Relaxed structures from a DFT study of a free-standing (211) film of 5 cation layers cut from antipolar orthorhombic (Pbca) ZrO2; indexed on a 10.1 × 5.3 × 5.1 Å cell, with 4 × (O replaced by 2 F) on each face per 91 Å² cell

They can include metastable forms, forms that only their symmetry keeps from distorting, and reference structures, such as a clean host or a free molecule. Many lattices were held, and may come from another functional. Learned potentials proposed many of the starting structures, and made any amorphous part.

A film (16 F, 72 O and 40 Zr atoms), relaxed in r2SCAN+rVV10:
128
Lattice="7.3182 0 0 0.2508 12.4445 0 0 0 29.8" pbc="T T F"
F 1.696 4.725 7.004
F 0.489 8.009 7.018
F 1.529 1.725 7.524
F 6.272 3.299 7.673
F 5.103 8.485 7.71
F 3.556 6.306 7.926
F 2.459 9.614 7.978
F 3.796 3.469 8.089
O 6.947 0.072 8.186
O 3.504 12.164 8.335
O 6.94 5.85 8.38
O 7.037 10.102 8.694
Zr 5.158 5.024 8.81
Zr 1.573 5.202 8.844
Zr 6.975 8.019 8.751
Zr 1.51 11.348 8.77
Zr 3.03 1.721 8.953
Zr 7.067 1.984 9.032
Zr 5.485 11.519 9.008
Zr 3.569 8.187 9.125
O 5.047 1.186 9.436
O 1.655 7.378 9.441
O 1.279 3.3 9.459
O 5.249 7.041 9.768
O 1.431 0.719 9.863
O 4.34 9.961 9.854
O 5.814 3.762 10.121
O 3.324 5.079 10.145
O 1.655 10.532 10.584
O 7.102 8.424 10.932
O 6.208 11.705 10.901
O 3.362 2.258 11.004
O 0.547 5.56 10.954
O 3.42 8.054 11.218
O 7.007 1.868 11.261
O 3.562 12.249 11.637
Zr 5.038 1.076 11.714
Zr 1.481 7.239 11.694
Zr 3.411 10.228 11.813
Zr 1.627 1.187 11.945
Zr 6.941 4.005 11.852
Zr 5.435 7.413 11.912
Zr 3.525 4.203 11.976
Zr 7.317 10.327 12.018
O 5.223 5.421 12.196
O 1.54 3.285 12.448
O 5.387 9.559 12.491
O 5.172 2.934 12.734
O 1.749 9.204 12.743
O 0.846 12.107 12.824
O 2.505 5.922 12.871
O 7.138 7.167 13.14
O 5.215 0.222 13.566
O 2.516 1.411 13.845
O 4.41 7.667 13.855
O 3.548 10.587 13.923
O 7.167 4.42 13.977
O 7.211 10.205 14.176
O 3.496 4.062 14.255
O 7.113 1.952 14.545
Zr 1.526 3.204 14.646
Zr 5.277 9.413 14.68
Zr 3.398 6.16 14.806
Zr 7.197 12.37 14.776
Zr 5.423 3.359 14.856
Zr 1.885 9.564 14.873
Zr 3.549 0.057 14.968
Zr 7.291 6.307 14.994
O 1.706 7.545 15.102
O 5.328 5.448 15.415
O 1.867 11.71 15.471
O 1.638 5.081 15.681
O 5.537 11.34 15.723
O 4.428 1.819 15.783
O 6.311 8.073 15.808
O 3.609 9.278 16.096
O 1.684 2.322 16.486
O 6.32 3.575 16.787
O 0.918 9.799 16.817
O 7.075 0.288 16.894
O 3.632 6.59 16.93
O 3.697 12.376 17.146
O 7.274 6.206 17.223
O 3.613 4.082 17.384
Zr 1.782 11.54 17.648
Zr 3.414 2.1 17.66
Zr 5.269 5.327 17.687
Zr 7.196 8.295 17.721
Zr 1.878 5.491 17.807
Zr 5.656 11.706 17.835
Zr 7.329 2.243 17.908
Zr 3.765 8.488 17.988
O 5.526 9.692 18.006
O 5.415 1.423 18.437
O 1.831 7.614 18.423
O 1.749 1.063 18.666
O 1.01 3.871 18.709
O 5.438 7.252 18.671
O 2.838 10.244 18.796
O 7.412 11.416 19.04
O 5.532 4.386 19.494
O 3.08 5.664 19.491
O 3.58 2.481 19.79
O 7.4 8.751 19.776
O 4.714 11.976 19.854
O 0.301 6.147 20.133
O 7.192 2.073 20.246
O 3.783 8.322 20.323
Zr 5.241 1.289 20.522
Zr 1.764 7.542 20.63
Zr 1.894 1.488 20.662
Zr 5.805 7.774 20.709
Zr 7.267 4.286 20.76
Zr 3.664 4.448 20.857
Zr 0.238 10.618 20.867
Zr 3.634 10.456 20.951
O 1.917 11.974 21.016
O 1.889 3.513 21.349
O 5.678 9.742 21.31
F 5.053 5.983 21.547
O 1.81 9.45 21.452
F 5.254 3.169 21.711
F 6.609 12.384 21.72
F 3.623 1.158 21.896
F 2.553 6.113 21.933
F 7.348 7.659 22.103
F 7.147 4.702 22.62
F 3.78 10.932 22.796

A film (16 F, 72 O and 40 Zr atoms), relaxed in r2SCAN+rVV10:
128
Lattice="7.3182 0 0 0.2508 12.4445 0 0 0 29.8" pbc="T T F"
F 1.607 4.709 6.988
F 5.341 10.934 6.993
F 1.429 1.752 7.572
F 6.247 3.354 7.7
F 5.294 8.343 7.785
F 2.436 9.573 7.972
F 3.744 3.519 8.055
O 3.536 6.282 8.078
O 6.957 5.968 8.29
O 3.395 12.273 8.337
O 7.238 12.434 8.313
F 7.214 9.905 8.61
Zr 5.109 5.066 8.758
Zr 1.695 5.247 8.817
Zr 1.594 11.41 8.812
Zr 5.338 11.557 8.803
Zr 2.989 1.824 8.994
Zr 7.057 2 9.047
Zr 6.908 7.843 9.027
Zr 3.561 8.1 9.065
O 5.01 1.213 9.373
O 1.604 7.421 9.432
O 1.285 3.334 9.466
O 4.367 9.97 9.796
O 1.439 0.768 9.915
O 5.271 6.963 9.908
O 5.797 3.806 10.131
O 3.314 5.004 10.224
O 1.63 10.537 10.589
O 0.51 5.632 10.939
O 6.219 11.678 10.867
O 3.376 2.237 11.042
O 7.062 8.441 10.985
O 6.995 1.883 11.249
O 3.407 8.045 11.19
O 3.549 12.232 11.645
Zr 5.057 1.017 11.697
Zr 6.923 4.028 11.832
Zr 1.497 7.242 11.762
Zr 3.427 10.215 11.789
Zr 1.618 1.199 11.969
Zr 3.537 4.157 12.023
Zr 5.402 7.392 12.021
Zr 7.286 10.39 12.029
O 5.216 5.404 12.291
O 1.528 3.294 12.454
O 5.372 9.555 12.524
O 1.749 9.213 12.743
O 5.187 2.904 12.753
O 0.83 12.133 12.85
O 2.494 5.922 12.903
O 7.135 7.178 13.181
O 5.215 0.202 13.567
O 2.513 1.423 13.865
O 4.379 7.677 13.891
O 3.538 10.591 13.928
O 7.17 4.427 13.995
O 7.206 10.218 14.196
O 3.488 4.053 14.288
O 7.111 1.952 14.569
Zr 1.513 3.207 14.664
Zr 5.27 9.435 14.708
Zr 3.387 6.148 14.847
Zr 7.189 12.375 14.803
Zr 5.425 3.358 14.86
Zr 1.88 9.571 14.874
Zr 3.541 0.059 14.974
Zr 7.287 6.302 15.03
O 1.701 7.55 15.121
O 5.322 5.451 15.437
O 1.86 11.717 15.482
O 1.635 5.083 15.711
O 5.529 11.347 15.743
O 4.436 1.815 15.795
O 6.297 8.079 15.826
O 3.599 9.296 16.116
O 1.681 2.326 16.502
O 6.321 3.581 16.802
O 0.912 9.807 16.83
O 7.071 0.292 16.915
O 3.625 6.596 16.95
O 7.269 6.213 17.244
O 3.691 12.381 17.157
O 3.609 4.087 17.399
Zr 3.412 2.105 17.669
Zr 5.263 5.33 17.708
Zr 7.192 8.306 17.734
Zr 1.779 11.544 17.66
Zr 1.872 5.497 17.838
Zr 7.327 2.248 17.922
Zr 5.65 11.714 17.856
Zr 3.76 8.498 18.001
O 5.522 9.7 18.024
O 1.83 7.624 18.44
O 5.413 1.429 18.453
O 1.748 1.067 18.68
O 1.013 3.87 18.728
O 5.433 7.259 18.687
O 2.833 10.252 18.813
O 7.408 11.421 19.057
O 5.537 4.386 19.509
O 3.095 5.669 19.502
O 3.579 2.488 19.803
O 7.395 8.757 19.792
O 4.709 11.984 19.869
O 0.318 6.143 20.132
O 7.191 2.078 20.264
O 3.777 8.332 20.339
Zr 5.239 1.299 20.537
Zr 1.762 7.551 20.644
Zr 1.894 1.495 20.674
Zr 5.797 7.786 20.72
Zr 7.27 4.291 20.773
Zr 3.667 4.452 20.872
Zr 0.234 10.627 20.883
Zr 3.627 10.466 20.968
O 1.914 11.981 21.032
O 5.672 9.75 21.325
O 1.891 3.519 21.364
O 1.804 9.457 21.47
F 5.058 5.99 21.556
F 5.253 3.176 21.727
F 6.604 12.391 21.734
F 3.622 1.166 21.91
F 2.556 6.119 21.943
F 7.344 7.654 22.11
F 7.149 4.714 22.632
F 3.775 10.94 22.812

A film (16 F, 72 O and 40 Zr atoms), relaxed in r2SCAN+rVV10:
128
Lattice="7.3182 0 0 0.2508 12.4445 0 0 0 29.7" pbc="T T F"
F 1.612 4.71 7.011
F 5.345 10.935 7.014
F 1.435 1.748 7.591
F 6.253 3.354 7.728
F 5.3 8.343 7.805
F 2.441 9.573 7.993
F 3.751 3.518 8.076
O 3.541 6.282 8.101
O 6.963 5.968 8.313
O 7.243 12.433 8.336
O 3.4 12.272 8.359
F 7.221 9.903 8.628
Zr 5.115 5.064 8.784
Zr 1.702 5.246 8.841
Zr 1.599 11.41 8.834
Zr 5.342 11.556 8.825
Zr 2.993 1.824 9.013
Zr 6.913 7.843 9.047
Zr 7.063 1.999 9.071
Zr 3.567 8.101 9.086
O 5.015 1.213 9.395
O 1.295 3.331 9.485
O 1.609 7.421 9.454
O 4.372 9.971 9.817
O 1.444 0.767 9.937
O 5.276 6.964 9.93
O 5.806 3.806 10.157
O 3.322 5.001 10.246
O 1.634 10.537 10.612
O 6.224 11.678 10.891
O 0.517 5.629 10.963
O 7.067 8.441 11.005
O 3.382 2.235 11.064
O 3.411 8.047 11.212
O 7.001 1.882 11.273
Zr 5.062 1.018 11.718
O 3.554 12.232 11.669
Zr 1.501 7.243 11.78
Zr 3.43 10.216 11.815
Zr 6.929 4.026 11.864
Zr 1.624 1.2 11.992
Zr 3.542 4.151 12.047
Zr 5.408 7.391 12.04
Zr 7.292 10.391 12.05
O 5.221 5.404 12.315
O 1.534 3.291 12.481
O 5.376 9.558 12.544
O 5.193 2.901 12.776
O 1.753 9.214 12.769
O 2.503 5.921 12.92
O 0.829 12.136 12.875
O 7.142 7.176 13.201
O 5.214 0.212 13.598
O 2.514 1.422 13.892
O 4.39 7.676 13.907
O 7.181 4.416 14.025
O 3.537 10.597 13.955
O 7.209 10.221 14.22
O 3.492 4.045 14.31
O 7.117 1.945 14.602
Zr 1.522 3.194 14.706
Zr 5.269 9.44 14.722
Zr 3.397 6.139 14.849
Zr 7.187 12.374 14.824
Zr 5.428 3.338 14.898
Zr 1.882 9.573 14.903
Zr 3.547 0.076 15.014
Zr 7.295 6.293 15.047
O 1.708 7.55 15.143
O 5.326 5.439 15.446
O 1.863 11.733 15.512
O 1.652 5.081 15.724
O 4.417 1.821 15.842
O 6.301 8.086 15.848
O 5.527 11.349 15.77
O 3.606 9.277 16.124
O 1.684 2.331 16.559
O 6.319 3.575 16.83
O 0.913 9.832 16.864
O 7.075 0.29 16.951
O 3.647 6.565 16.965
O 7.281 6.215 17.247
O 3.686 12.378 17.202
O 3.6 4.076 17.503
Zr 5.297 5.296 17.723
Zr 7.196 8.312 17.745
Zr 1.756 11.61 17.673
Zr 3.389 2.083 17.782
Zr 1.879 5.492 17.848
Zr 5.662 11.714 17.882
Zr 7.344 2.256 18.005
Zr 3.783 8.424 17.979
O 5.51 9.693 18.057
O 1.815 7.63 18.434
O 5.404 1.441 18.477
O 0.956 3.937 18.745
O 5.459 7.241 18.69
O 1.722 1.07 18.763
O 2.864 10.237 18.794
O 7.419 11.406 19.109
O 5.5 4.419 19.554
O 3.01 5.736 19.576
O 7.391 8.777 19.829
O 4.733 11.98 19.839
O 3.575 2.454 19.927
O 0.228 6.195 20.234
O 7.168 2.117 20.255
O 3.776 8.312 20.257
Zr 5.253 1.31 20.571
Zr 1.757 7.513 20.662
Zr 5.792 7.777 20.74
Zr 3.589 10.423 20.688
Zr 1.849 1.475 20.944
Zr 7.253 4.293 20.851
Zr 3.668 4.474 20.887
Zr 0.246 10.591 20.923
O 2.036 11.838 21.001
O 1.885 3.646 21.316
O 5.57 9.777 21.36
O 1.876 9.425 21.509
F 5.025 6.031 21.608
F 6.615 12.326 21.715
F 5.266 3.189 21.771
F 3.72 1.007 21.985
F 2.55 6.198 22.022
F 7.295 7.772 22.168
F 1.016 1.486 22.676
F 7.125 4.775 22.689

A film (16 F, 72 O and 40 Zr atoms), relaxed in r2SCAN+rVV10:
128
Lattice="7.3182 0 0 0.2508 12.4445 0 0 0 30.7" pbc="T T F"
F 5.256 5.269 7
F 5.343 10.911 7.509
F 1.393 1.911 8.126
F 6.217 3.149 8.104
F 5.306 8.315 8.282
F 3.394 6.351 8.503
F 2.501 9.609 8.462
O 7.269 5.901 8.741
O 3.393 12.323 8.812
O 7.24 12.415 8.825
O 3.425 3.849 8.888
Zr 5.219 4.965 8.884
F 7.283 9.838 9.086
Zr 1.626 11.426 9.322
Zr 5.322 11.598 9.292
Zr 2.995 1.947 9.509
Zr 6.987 7.773 9.492
Zr 7.02 1.963 9.599
Zr 1.757 5.177 9.585
Zr 3.631 8.218 9.639
O 4.993 1.226 9.896
O 1.693 7.49 9.962
O 1.16 3.371 10.149
O 5.272 6.877 10.258
O 4.348 10.016 10.295
O 1.445 0.803 10.415
O 5.846 3.809 10.473
O 2.961 5.451 11.131
O 1.655 10.543 11.099
O 0.373 5.72 11.425
O 7.066 8.424 11.442
O 6.2 11.668 11.373
O 3.361 2.308 11.561
O 3.505 8.091 11.717
O 6.953 1.847 11.773
Zr 5.022 1.012 12.216
Zr 6.873 4.015 12.244
Zr 1.573 7.192 12.241
O 3.532 12.254 12.157
Zr 3.434 10.228 12.344
Zr 1.594 1.209 12.482
Zr 5.461 7.349 12.471
Zr 7.295 10.372 12.514
Zr 3.469 4.18 12.631
O 5.188 5.381 12.756
O 1.479 3.3 12.967
O 5.389 9.549 13.018
O 5.187 2.917 13.219
O 1.768 9.183 13.242
O 0.831 12.114 13.354
O 2.375 5.93 13.575
O 7.147 7.195 13.677
O 5.201 0.222 14.095
O 2.52 1.437 14.367
O 4.404 7.649 14.37
O 3.543 10.598 14.444
O 7.159 4.429 14.469
O 7.214 10.21 14.7
O 3.488 4.049 14.781
O 7.118 1.918 15.022
Zr 1.474 3.21 15.2
Zr 5.282 9.402 15.194
Zr 5.437 3.324 15.309
Zr 7.191 12.361 15.317
Zr 3.384 6.168 15.393
Zr 1.881 9.577 15.384
Zr 3.539 0.091 15.507
Zr 7.347 6.283 15.502
O 1.704 7.575 15.68
O 5.333 5.444 15.921
O 1.858 11.727 16.002
O 1.662 5.064 16.234
O 4.417 1.843 16.332
O 6.301 8.056 16.335
O 5.53 11.34 16.257
O 3.621 9.272 16.607
O 1.674 2.298 17.025
O 6.446 3.562 17.128
O 0.923 9.824 17.348
O 7.054 0.31 17.46
O 3.634 6.576 17.483
O 7.341 6.193 17.735
O 3.684 12.388 17.683
O 3.633 4.111 17.946
Zr 5.351 5.314 18.071
Zr 3.36 2.143 18.231
Zr 7.227 8.284 18.219
Zr 1.779 11.565 18.188
Zr 5.64 11.709 18.357
Zr 7.247 2.299 18.461
Zr 1.947 5.478 18.459
Zr 3.8 8.481 18.487
O 5.541 9.684 18.545
O 1.868 7.647 18.929
O 5.317 1.402 18.984
O 5.461 7.186 19.141
O 1.756 1.069 19.26
O 1.129 3.772 19.277
O 2.872 10.269 19.329
O 5.859 4.043 19.572
O 7.418 11.395 19.603
O 2.977 5.684 20.227
O 7.377 8.69 20.286
O 3.551 2.616 20.443
O 4.725 11.922 20.407
O 0.345 6.122 20.551
O 7.129 2.003 20.738
O 3.829 8.268 20.806
Zr 5.191 1.275 21.063
Zr 7.066 4.316 21.116
Zr 1.802 7.53 21.102
Zr 1.836 1.721 21.209
Zr 5.828 7.546 21.192
Zr 3.749 10.341 21.411
Zr 7.447 10.512 21.381
F 1.791 12.1 21.616
Zr 3.606 4.529 21.816
O 5.399 5.645 21.814
O 1.833 9.523 21.877
O 5.679 9.615 21.89
O 1.554 3.592 21.96
F 5.43 3.142 22.199
F 6.573 12.329 22.241
F 3.516 1.18 22.42
F 2.604 6.342 22.596
F 7.43 7.581 22.575
F 3.73 11.03 23.192
F 3.568 4.227 23.7

A film (16 F, 72 O and 40 Zr atoms), relaxed in r2SCAN+rVV10:
128
Lattice="7.3182 0 0 0.2508 12.4445 0 0 0 29.8" pbc="T T F"
F 5.3 10.969 7.022
F 0.458 8.038 7.093
F 1.33 1.897 7.657
F 6.091 3.276 7.791
F 5.153 8.359 7.81
F 3.407 6.326 7.986
F 2.407 9.624 8.072
O 6.957 0.014 8.335
O 3.391 3.775 8.296
O 7.058 5.735 8.414
O 3.353 12.315 8.358
Zr 6.995 7.783 8.826
F 7.077 9.996 8.817
Zr 5.308 11.573 8.83
Zr 5.046 4.945 8.882
Zr 1.572 11.435 8.866
Zr 2.963 1.918 9.03
Zr 6.984 1.938 9.144
Zr 1.687 5.138 9.116
Zr 3.574 8.217 9.17
O 4.972 1.217 9.436
O 1.668 7.366 9.538
O 1.124 3.336 9.673
O 5.234 6.938 9.815
O 4.296 10.021 9.852
O 1.405 0.792 9.963
O 5.709 3.777 10.248
O 3.279 5.219 10.404
O 1.633 10.552 10.65
O 6.187 11.701 10.931
O 0.566 5.567 11.017
O 7.069 8.401 10.962
O 3.353 2.289 11.096
O 6.955 1.86 11.346
O 3.447 8.086 11.259
O 3.519 12.258 11.712
Zr 5.015 1.017 11.773
Zr 1.501 7.265 11.779
Zr 6.932 3.994 11.927
Zr 3.405 10.237 11.877
Zr 1.6 1.194 12.033
Zr 5.433 7.397 11.975
Zr 7.272 10.372 12.036
Zr 3.544 4.172 12.141
O 5.242 5.412 12.327
O 1.522 3.279 12.544
O 5.37 9.555 12.543
O 5.176 2.905 12.829
O 1.746 9.211 12.795
O 0.821 12.117 12.907
O 2.481 5.939 12.975
O 7.146 7.175 13.192
O 5.196 0.218 13.649
O 2.504 1.416 13.937
O 4.413 7.669 13.91
O 3.534 10.599 13.989
O 7.168 4.407 14.052
O 7.196 10.213 14.235
O 3.483 4.057 14.336
O 7.108 1.931 14.634
Zr 5.27 9.42 14.731
Zr 1.507 3.188 14.758
Zr 5.416 3.32 14.934
Zr 3.388 6.173 14.867
Zr 1.872 9.584 14.936
Zr 7.184 12.355 14.864
Zr 7.298 6.305 15.042
Zr 3.535 0.073 15.069
O 1.696 7.563 15.167
O 5.322 5.437 15.464
O 1.859 11.725 15.565
O 1.638 5.087 15.748
O 5.522 11.34 15.811
O 4.391 1.825 15.89
O 6.3 8.077 15.864
O 3.609 9.277 16.152
O 1.659 2.318 16.609
O 6.324 3.555 16.825
O 0.916 9.822 16.894
O 7.059 0.283 17.005
O 3.629 6.589 16.971
O 7.283 6.215 17.257
O 3.685 12.384 17.258
O 3.563 4.082 17.473
Zr 5.26 5.321 17.659
Zr 3.371 2.097 17.825
Zr 7.205 8.299 17.768
Zr 1.784 11.566 17.765
Zr 1.872 5.5 17.873
Zr 5.65 11.702 17.923
Zr 7.303 2.229 18.022
Zr 3.79 8.477 18.027
O 5.537 9.681 18.088
O 5.358 1.408 18.542
O 1.85 7.635 18.454
O 5.452 7.205 18.704
O 1.735 1.092 18.838
O 0.921 3.926 18.783
O 2.869 10.237 18.869
O 7.422 11.387 19.15
O 5.526 4.275 19.396
O 3.095 5.717 19.553
O 7.401 8.702 19.837
O 4.759 11.918 19.948
O 3.57 2.556 19.986
O 0.363 6.158 20.126
O 7.137 2.128 20.263
O 3.834 8.277 20.364
Zr 5.23 1.278 20.63
Zr 7.118 4.356 20.683
Zr 1.823 7.555 20.656
Zr 5.842 7.577 20.77
Zr 3.759 4.55 20.919
Zr 7.485 10.503 20.934
Zr 1.809 1.712 20.974
Zr 3.748 10.365 20.97
F 1.979 11.941 20.984
O 1.747 3.759 21.387
O 5.704 9.624 21.442
O 5.415 5.719 21.503
O 1.849 9.48 21.465
F 6.649 12.315 21.728
F 5.398 3.169 21.814
F 3.651 1.135 21.99
F 2.716 6.219 22.01
F 0.159 7.595 22.143
F 1.029 1.457 22.708
F 3.758 10.97 22.778

A film (16 F, 72 O and 40 Zr atoms), relaxed in r2SCAN+rVV10:
128
Lattice="7.3182 0 0 0.2508 12.4445 0 0 0 29.8" pbc="T T F"
F 5.308 10.964 6.979
F 0.463 8.038 7.052
F 1.335 1.898 7.608
F 6.094 3.277 7.745
F 5.158 8.356 7.768
F 3.412 6.326 7.944
F 2.415 9.623 8.021
O 6.963 0.013 8.288
O 3.395 3.778 8.253
O 3.359 12.314 8.312
O 7.063 5.735 8.368
Zr 5.051 4.948 8.836
Zr 7.001 7.782 8.786
F 7.081 9.995 8.777
Zr 1.578 11.433 8.818
Zr 5.313 11.573 8.786
Zr 2.968 1.92 8.982
Zr 6.989 1.938 9.093
Zr 1.693 5.139 9.074
Zr 3.579 8.215 9.127
O 4.977 1.219 9.388
O 1.673 7.365 9.496
O 1.128 3.336 9.625
O 5.241 6.936 9.773
O 4.302 10.019 9.807
O 1.41 0.792 9.913
O 5.711 3.779 10.202
O 3.282 5.221 10.363
O 1.64 10.549 10.601
O 7.076 8.398 10.922
O 6.19 11.7 10.881
O 3.358 2.294 11.048
O 0.57 5.566 10.975
O 3.454 8.083 11.215
O 6.959 1.862 11.297
Zr 5.019 1.024 11.72
Zr 1.51 7.257 11.743
O 3.524 12.258 11.663
Zr 3.413 10.235 11.826
Zr 6.932 3.994 11.88
Zr 5.44 7.397 11.936
Zr 1.607 1.196 11.98
Zr 7.275 10.369 11.985
Zr 3.552 4.18 12.1
O 5.25 5.411 12.284
O 1.526 3.285 12.493
O 5.375 9.549 12.496
O 1.753 9.206 12.745
O 5.179 2.908 12.792
O 0.83 12.117 12.848
O 2.492 5.938 12.943
O 7.152 7.173 13.158
O 5.206 0.207 13.582
O 2.515 1.42 13.879
O 4.418 7.664 13.874
O 3.545 10.589 13.936
O 7.167 4.417 14.009
O 7.203 10.208 14.178
O 3.495 4.065 14.301
O 7.113 1.946 14.585
Zr 1.513 3.201 14.69
Zr 5.278 9.415 14.69
Zr 7.189 12.362 14.799
Zr 5.43 3.354 14.897
Zr 3.4 6.175 14.853
Zr 1.875 9.571 14.879
Zr 3.544 0.057 14.99
Zr 7.292 6.308 15.017
O 1.702 7.555 15.137
O 5.331 5.449 15.451
O 1.863 11.71 15.488
O 1.636 5.084 15.716
O 5.535 11.337 15.747
O 4.433 1.812 15.813
O 6.309 8.077 15.826
O 3.606 9.279 16.11
O 1.685 2.316 16.521
O 6.33 3.573 16.82
O 0.914 9.804 16.833
O 7.074 0.285 16.92
O 3.63 6.591 16.963
O 7.273 6.209 17.247
O 3.694 12.374 17.168
O 3.617 4.079 17.406
Zr 3.417 2.098 17.689
Zr 5.27 5.328 17.718
Zr 7.197 8.298 17.739
Zr 1.78 11.539 17.668
Zr 1.874 5.491 17.84
Zr 7.332 2.236 17.941
Zr 5.655 11.706 17.859
Zr 3.764 8.496 18.003
O 5.526 9.694 18.03
O 1.833 7.618 18.446
O 5.417 1.421 18.466
O 1.752 1.059 18.696
O 1.017 3.864 18.738
O 5.438 7.255 18.692
O 2.835 10.245 18.818
O 7.411 11.416 19.065
O 5.539 4.382 19.52
O 3.092 5.661 19.511
O 3.583 2.479 19.818
O 7.4 8.751 19.797
O 4.712 11.976 19.88
O 0.315 6.14 20.143
O 7.195 2.07 20.275
O 3.783 8.325 20.344
Zr 5.243 1.288 20.551
Zr 1.767 7.543 20.649
Zr 1.899 1.486 20.691
Zr 5.803 7.777 20.727
Zr 7.273 4.286 20.783
Zr 3.669 4.448 20.883
Zr 0.239 10.618 20.891
Zr 3.633 10.456 20.976
O 1.918 11.972 21.044
O 5.678 9.742 21.332
O 1.894 3.512 21.375
O 1.809 9.449 21.476
F 5.059 5.985 21.567
F 5.257 3.168 21.737
F 6.609 12.381 21.746
F 3.627 1.156 21.926
F 2.558 6.113 21.952
F 7.349 7.651 22.118
F 7.152 4.709 22.641
F 3.781 10.927 22.821
